Formula	Space group	Case	Theory	Remark	Result
CsCl-type SiRu	Pm-3m	+1.6% biaxial strain in the (001) plane, other dimensions held	AM05	without LO-TO splitting	highest zone-center phonon frequency 220 cm⁻¹
Ba2BiTaO6	R-3	-	DFT (PBEsol)	-	lattice constant a 6.084 Å; lattice constant c 14.62 Å; density 8.082 g/cm³; mean distance to the nearest neighbour 2.171 Å